Calculated properties

Sc4Ag2LiAl (R-3m) | DFT-r2SCAN | B0: 71 GPa
TaMoIr2Co4 (Cmmm), +1.5% uniaxial strain along [001], other dimensions held | DFT-PBEsol | mean NN distance: 2.578 angstrom | shortest Co–neighbor distance in the first coordination shell: 2.559 angstrom | longest Co–neighbour distance in the first coordination sphere: 2.638 angstrom
carbon (R-3m, #166), uniaxial [0001] strain of +0.5% | DFT (LDA) | theoretical energy band gap: 0.00 eV [measured: unstrained C (phase not stated): band gap = 5.4 eV]
Mn2CoGe (P4/mmm), +3% biaxial strain in the (001) plane | DFT-HSE06 (remark: doubtful: it relaxed to a cell whose proportions differ from the given one's by over 8%) | V/N: 15.3 Å³ per atom